DFT results

orthorhombic Ag4AuAl [Cmmm, No. 65]; DFT (r2SCAN); plasma frequency 7.52 eV; root-mean-square Fermi velocity 11.6 ×10⁵ m/s; λ × ρ_0 10.6 ×10⁻¹⁶ Ω m²; minimum plasma energy ħω_p 7.06 eV; maximum plasma frequency 7.92 eV; figure of merit ρλ along the optimal transport axis 9.59 ×10⁻¹⁶ Ω m²
cubic Cs2TlSbCl6 [Fm-3m, No. 225]; hybrid DFT (HSE06); calculated smallest valence-to-conduction band separation at the same k-point 1.85 eV; calculated E_g^SOC 1.21 eV; calculated minimum vertical band gap in the presence of SOC 1.21 eV
tetragonal Ca3ZrRh4 [P4/mmm, No. 123]; DFT (r2SCAN); 4d orbital population per Zr atom (occupied states) 2.9; centroid of the occupied Zr 4d PDOS (E_F = 0) -2.86 eV; 4d orbital population per Rh atom (occupied states) 8.7; centroid of the occupied Rh 4d PDOS (E_F = 0) -1.92 eV
tetragonal LaCoAsN [P4/nmm, No. 129]; DFT (r2SCAN); formation enthalpy -0.95 eV atom⁻¹
MnTi4Te8 [C2/m]; r2SCAN+rVV10; Mn local moment 4.16 μ_B
tetragonal Sr2Pb2SmCu3O8 [P4/mmm, No. 123]; hybrid DFT (HSE06) (remark: 4f levels left out); calculated band gap 2.23 eV
double perovskite Eu2HoTaO6; DFT (r2SCAN); average Bader volume of Eu 17.5 Å^3; average Bader volume of Ho 12.6 Å^3; average Bader volume of Ta 9.1 Å^3; average Bader volume of O 13.6 Å^3
cubic LaNi4Bi12 [Im-3, No. 204]; r2SCAN+rVV10; calculated E_g^SOC 0.00 eV
rhombohedral PtSnSi [R-3m, No. 166]; DFT (r2SCAN); real part of the dielectric function at 633 nm -14; absorptive part ε_2 of the complex permittivity for 633 nm light 13
hexagonal RaBe3O4 [P-62c, No. 190]; hybrid DFT (HSE06); calculated smallest valence-to-conduction band separation at the same k-point 5.59 eV; calculated E_g^SOC 5.08 eV; calculated minimum vertical band gap in the presence of SOC 5.45 eV
monoclinic Sc5HfN6 [C2/m, No. 12]; DFT (r2SCAN); calculated band gap 0.00 eV
Hf2AuAl2 [P4/mbm]; DFT (r2SCAN); real part of the dielectric function at 633 nm 9.8; absorptive part ε_2 of the complex permittivity for 633 nm light 22
tetragonal Pt5AuP [P4/mmm, No. 123]; DFT (r2SCAN); bulk modulus K 231 GPa
monoclinic Y4N2SeS2 [C2/m, No. 12]; DFT (r2SCAN); principal EFG component V_zz at the S site 0.74 ×10²¹ V/m²; asymmetry parameter of the electric field gradient at S 0.83; S quadrupolar coupling magnitude 1.25 MHz; highest pure quadrupole resonance frequency of sulfur 0.692 MHz
orthorhombic Ti6Mn5Fe [Immm, No. 71]; DFT (r2SCAN); titanium 3d density of states at the Fermi energy per eV per titanium atom 0.58; manganese 3d density of states at the Fermi energy per eV per manganese atom 0.90; iron 3d density of states at the Fermi energy per eV per iron atom 0.57
AgCoIO6 [C2]; DFT (r2SCAN); ΔE_hull 9 meV atom⁻¹; E_coh per atom 3.42 eV atom⁻¹; mass per unit volume 6.14 g cm⁻³; formation enthalpy with spin-orbit coupling -0.537 eV atom⁻¹